Computed values

Compound; Symmetry; Case; Functional; Remark; Result
anatase TiO2; I41/amd; interstitial Mo; r2SCAN with HSE06 band edges; "a lower state may be missing; an unsure finite-size correction"; "zero-phonon energy for hole capture at a centre of charge +5 1.95 eV; reorganisation energy λ for hole capture by a centre of charge +5 0.87 eV; avg. phonon energy (h⁺ capture at q = +5) 76 meV; lower-bound estimate of the Huang–Rhys parameter S for hole trapping in charge state +5 11.4; classical barrier for nonradiative hole capture in charge state +5 0.33 eV; luminescence band width at 300 K for capture of a hole by the defect with charge +5 0.64 eV"
YAl3N4; Cm; W on Al's site, an ordered alloy, on the 2a site with 4 N neighbours at a mean 1.96 Å; DD-RSH-CAM; -; "zero-phonon energy for hole capture at a centre of charge +2 2.31 eV; reorganisation energy λ for hole capture by a centre of charge +2 0.87 eV; avg. phonon energy (h⁺ capture at q = +2) 74 meV; lower-bound estimate of the Huang–Rhys parameter S for hole trapping in charge state +2 11.9; classical barrier for nonradiative hole capture in charge state +2 0.59 eV; PL peak position for radiative hole capture by the +2 charge state 1.44 eV"
B-Ta2O5; C2/c; Sc on Ta's site; r2SCAN with HSE06 band edges; a charge may not be stable; "ZPL of the conduction-band-to-defect transition (initial charge state -1) 3.60 eV; dFC (electron capture, initial charge state -1) 1.35 eV; mean phonon energy Eph for capture of an electron by the -1 charge state 53 meV; lower-bound estimate of the Huang–Rhys parameter S for electron trapping in charge state -1 25.6; classical electron capture barrier for charge state -1 0.94 eV; FWHM at 300 K of the luminescence from electron capture by a centre of charge -1 0.71 eV"
zinc-blende GaAs; F-43m; K on Ga's site; r2SCAN with HSE06 band edges; -; zero-phonon energy for hole capture at a centre of charge -2 0.78 eV